LC-ωPBE-D3(BJ)/SMD//B3LYP-D4 with no outer waters run on displacement of H2O from [Cr(H2O)6]³⁺ by C3H4N2 to form [Cr(C3H4N2)(H2O)5]³⁺ in aqueous solution, ligand, in any protonation state: pyrazole (remark: the same calculation in ωB97M-V/SMD missed its lab check; the method's mean absolute error on like measurements is 8.8 log units) finished: log10 of the binding constant at 25 °C = 5.4
rev-vdW-DF2 run on atomic O on the Si-terminated NbSi2(10-12) surface, 1.0 O atoms/nm², most stable site (remark: this method missed its lab check on pure metals) finished: adsorption energy (O taken from gaseous H2O minus H2, negative if exothermic) = -1.55 eV
RPBE run on Si on the Sc site at the Σ11 (113)[1-10] symmetric tilt grain boundary in L1_2 Al3Sc, Γ = 1/1.11 atoms/nm² (remark: not checked against measurements) finished: segregation energy from a substitutional site in bulk Al3Sc (negative if bound) (most stable site) = -1.13 eV
ωB97M-V/SMD//B3LYP-D4 with 12 explicit outer waters and a learned potential's vibrations run on aqueous conversion of [ZrF(OH)(H2O)6]²⁺ (dodecahedral, singlet) to [ZrF(OH)(H2O)5]²⁺ (capped trigonal prismatic, singlet), equation balanced using liquid H2O (remark: not checked against measurements; unsure by about 10 kJ/mol) finished: standard Gibbs energy change at 25 °C = 5.0 kJ/mol